{"formula": "rhombohedral barium lanthanum niobium oxide Ba2LaNbO6", "sg": "R-3", "case": "+0.8% (0001) biaxial strain", "xc": "HSE", "calculated band gap [eV]": 4.64}
{"formula": "cubic indium phosphide", "sg": "F-43m", "case": "+2% (110) biaxial strain", "xc": "HSE", "calculated band gap [eV]": 1.05, "observed": "unstrained InP (sphalerite, F-43m): band gap 1.35 eV (at Γ)"}
{"formula": "K2CaMgP2", "sg": "P-4m2", "xc": "HSEsol", "calculated band gap [eV]": 2.21}
{"formula": "tetragonal As4CdSi2Zn", "sg": "I-4", "case": "+2% biaxial strain parallel to (100), zero out-of-plane strain", "xc": "HSE", "calculated band gap [eV]": 1.39}
{"formula": "orthorhombic Lu-Co-Zn compound LuCoZn", "sg": "Imma", "xc": "HSE", "calculated band gap [eV]": 0.00}
{"formula": "rhombohedral Ca4Se3Te", "sg": "R-3m", "case": "constrained to the Sr4TeSe3 lattice", "xc": "HSE", "calculated band gap [eV]": 2.74}
{"formula": "monoclinic tin telluride Sn2Te3", "sg": "C2/m", "xc": "rev-vdW-DF2", "calculated band gap [eV]": 0.00}
{"formula": "triclinic Ge7Si4Sn", "sg": "P1", "xc": "HISS+SOC", "calculated band gap [eV]": 1.04}